Calculated properties

r2SCAN+rVV10 run on a-HfO2 with an OH site density of 6.7 sites/nm², Ge2H6 adsorbed, lateral cell area: 1.19 nm² (remark: one patch of a glass that a learned potential made) finished: change in the cell's dipole moment on adsorption (positive if its positive end points outward) = 0.05 e Å, zero-point correction to the adsorption energy = 0.02 eV, harmonic entropy of adsorption (250 °C, 1 bar) = -141 J/(mol K)
transition-state theory on r2SCAN+rVV10 run on a-SiO2 with an OH site density of 4.1 sites/nm², reaction [C8H17O3P]H* + HfCp(NMe2)3 → [C8H17O3P]Hf(C5H5)(NMe2)2* + HNMe2 (HfCp(NMe2)3 = (cyclopentadienyl)tris(dimethylamido)hafnium) at a full inhibitor layer of octylphosphonic acid (bound by OctPO3H2 + OH* → PC8H18O3* + H2O; 4.1 per nm²), less one molecule per cell,, surface cell area 1.45 nm², p = 10 Pa (remark: not checked against measurements; from a constrained structure, not a true saddle; one patch of a glass that a learned potential made; the reference layer relaxed to a lower form; the slab has a lower form; the top is only an upper limit; the top may be a constrained point on the way into the layer; with estimated vibrations) finished: log10 of the prefactor of the reaction from the adsorbed state in s⁻¹ (250 °C) = 10.6
transition-state theory on r2SCAN+rVV10 run on Ru (0001), bare, reaction HfCp(NMe2)3 → C11H22HfN3* + H* (by C-H scission; HfCp(NMe2)3 = (cyclopentadienyl)tris(dimethylamido)hafnium) at a full inhibitor layer of 1-octanethiol (bound by OctSH → C8H17S* + ½ H2; 5.7 per nm²), surface cell area 1.57 nm², p = 10 Pa (remark: not checked against measurements; from a constrained structure, not a true saddle; the inhibitors move aside, over an unknown barrier; with estimated vibrations) finished: Arrhenius activation energy of the reaction from the adsorbed state (250 °C) = 7.25 eV, log10 of the prefactor of the reaction from the adsorbed state in s⁻¹ (250 °C) = 8.4, log10 of the rate constant of the reaction from the adsorbed state in s⁻¹ (250 °C) = -61.4, log10 of the reaction probability per collision (250 °C) = -76.6
optB88-vdW//r2SCAN+rVV10 run on clean (100)-oriented TiN surface, reaction WOCl4 → WOCl3* + Cl* at a full inhibitor layer of butanethiol (bound by BuSH → C4H9S* + ½ H2; 5.6 per nm²), less one molecule per cell,, lateral cell area: 1.78 nm² (remark: not checked against measurements; a product has no bond to the surface, and might desorb; other bonds change too; the inhibitors move aside, over an unknown barrier; the reference layer relaxed to a lower form) finished: reaction energy (from the separated reactants to the adsorbed products) = -0.66 eV
transition-state theory on r2SCAN+rVV10 run on W (110), bare, reaction Mo(NMe2)4 → C8H23MoN4* + H* (by C-H scission; Mo(NMe2)4 = tetrakis(dimethylamido)molybdenum) at a full inhibitor layer of butanethiol (bound by BuSH → C4H9S* + ½ H2; 6.1 per nm²), surface cell area 1.48 nm², p = 10 Pa (remark: not checked against measurements; from a constrained structure, not a true saddle; the final products' energy is unknown; with estimated vibrations) finished: log10 of the net rate per site in s⁻¹, ignoring competing reactions (150 °C) = -90.0, log10 of the net rate per site in s⁻¹, ignoring competing reactions (250 °C) = -74.0, log10 of the net rate per site in s⁻¹, ignoring competing reactions (350 °C) = -63.1
r2SCAN+rVV10 run on Cu (111), bare, triethylaluminium adsorbed on a full inhibitor layer of butanethiol (bound by BuSH → C4H9S* + ½ H2; 6.1 per nm²), less one molecule per cell,, lateral cell area: 1.48 nm² finished: shortest distance from the molecule's Al to an inhibitor's H = 2.51 Å, height of the precursor's Al above the undisturbed layer's top heavy atom = 1.7 Å, net Bader charge of the adsorbed molecule = 0.00 e